Computed values

r²SCAN predicts that the point defect Nb_Ge in rutile GeO₂ (1/8 substitution) has a net magnetic moment of the simulation cell (spin only) of 1 μB and a largest atomic spin magnetic moment of 0.531 μB.

r²SCAN gives the point defect Sr_K in MnK₂F₆ (Fm3̄m) (1/8 substitution) a net magnetic moment of the simulation cell (spin only) of 13 μB and a largest atomic spin magnetic moment of 2.815 μB.

MS0 gives the point defect Rh_Ge in β-Ge₃N₄ (P6₃/m) (1/18 substitution) a net magnetic moment of the simulation cell (spin only) of 1 μB and a largest atomic spin magnetic moment of 0.515 μB.

GGA-PBEsol gives the point defect Li_Hg in HgCd₂Mg₃S₆ (P3m1) (1/4 substitution) (remark: doubtful: the moment doesn't fit the electron count, so bands are partly filled on this k-mesh) a net magnetic moment of the simulation cell (spin only) of 0.555 μB and a largest atomic spin magnetic moment of 0.089 μB.

GGA-PBEsol gives a neutral N vacancy (4-fold site) in Al3NP2 (P3m1) (36-atom cell) (remark: doubtful) a net magnetic moment of the simulation cell (spin only) of 0.250 μB and a largest atomic spin magnetic moment of 0.008 μB.

PBEsol+D3(BJ) gives the point defect Al_Si (site 1 of 2) in keatite (SiO₂) (1/12 substitution) a net magnetic moment of the simulation cell (spin only) of 1 μB and a largest atomic spin magnetic moment of 0.098 μB.

r²SCAN gives the point defect V_Cl (q = 0) in MoNa₃Cl₆ (P3̄1c) (supercell of 40 atoms) a net magnetic moment of the simulation cell (spin only) of 13 μB and a largest atomic spin magnetic moment of 2.822 μB.

r²SCAN predicts that the point defect V_In (q = 0) (site 2 of 2) in AlInN₂ (Pmn2₁) (supercell of 32 atoms) has a net magnetic moment of the simulation cell (spin only) of 3 μB and a largest atomic spin magnetic moment of 0.576 μB.

HISS gives the point defect V_Fe (q = 0) in Fe₂LaBa₃O₉ (P3̄m1) (supercell of 30 atoms) a net magnetic moment of the simulation cell (spin only) of 12 μB and a largest atomic spin magnetic moment of 3.082 μB.

TASK gives a neutral Ag vacancy in CsAgO (I4/mmm) (36-atom cell) a net magnetic moment of the simulation cell (spin only) of 1.001 μB and a largest atomic spin magnetic moment of 0.220 μB.

GGA-PBEsol gives the point defect Fe_Sn (7-fold site) in Sn₇Ru₃ (Im3̄m) (1/28 substitution) (remark: doubtful: the moment doesn't fit the electron count, so bands are partly filled on this k-mesh) a net magnetic moment of the simulation cell (spin only) of 3.25 μB and a largest atomic spin magnetic moment of 2.871 μB.

vdW-DF2 predicts that the point defect W_Sn in SnZnCu₂S₄ (I4̄) (1/4 substitution) (remark: doubtful: the k-mesh, or the interpolation on it, may be too coarse) has a net magnetic moment of the simulation cell (spin only) of 1.925 μB.

r²SCAN predicts that Ba substituting for K in KHClI (Pm) (1 in 8) has a net magnetic moment of the simulation cell (spin only) of 1 μB and a largest atomic spin magnetic moment of 0.193 μB.

TM gives In substituting for Zn in Cu2ZnSiSe2Te2 (C2) (25% In) (remark: doubtful) a net magnetic moment of the simulation cell (spin only) of 0.337 μB and a largest atomic spin magnetic moment of 0.069 μB.

LDA gives the point defect S_O (site 1 of 3) in MnNaRb₂O₄ (P2₁/m) (1/16 substitution) a net magnetic moment of the simulation cell (spin only) of 8 μB and a largest atomic spin magnetic moment of 1.342 μB.

r²SCAN gives N substituting for O (site 1 of 4) in Cu2As2O7 (C2/c) (1 in 28) (remark: not the ground state) a net magnetic moment of the simulation cell (spin only) of 8.96 μB and a largest atomic spin magnetic moment of 0.800 μB.